First-principles data

formula, symmetry, functional, remark, formation energy referenced to the Imm2 phases of Cu₂GeTe₃ and Cu₂SiTe₃ [meV/atom]
ordered Cu₂Si₀.₅Ge₀.₅Te₃, Cm, PBEsol+D3(BJ), doubtful: it includes the strain energy of another functional's geometry, -0.733